With harmonic transition-state theory on optB88-vdW//rev-vdW-DF2, we obtain for the reaction MoI4* → MoI3* + I* on Mo(110) precovered with 10.7 O per nm² (1.12 nm² cell) (remark: the same calculation in rev-vdW-DF2 missed its lab check on clean surfaces' barriers; the layer has a lower arrangement that the search missed; the saddle has no imaginary mode on a rigid slab; the layer rearranges into a higher form than its reference, and a lower one may exist; may be too fast, as any rise to the separated fragments isn't counted) a log10 of the reaction probability per collision from the gas (300 °C, if the layer doesn't block it) of 0.0. With harmonic transition-state theory on RPBE//rev-vdW-DF2, we obtain for the reaction CH3CH2I* → C2H5* + I* on Rh(111) precovered with 9.9 CO per nm² (1.01 nm² cell) (remark: any barrier to entering the layer is left out) a log10 of the reaction probability per collision from the gas (300 °C, if the layer doesn't block it) of -23.1. Calculations on *H2O → *OH + *H on C2H5*-precovered Ru(10-15), 5.9 C2H5* nm⁻² (cell cross-section 1.35 nm^2) with harmonic transition-state theory on rev-vdW-DF2 (remark: this method missed its lab check on clean surfaces' barriers; the layer has a lower arrangement that the search missed; the search may have missed a lower arrangement of the layer; any barrier to entering the layer is left out) yield a log10 of the reaction probability per collision from the gas (300 °C, if the layer doesn't block it) of -4.2.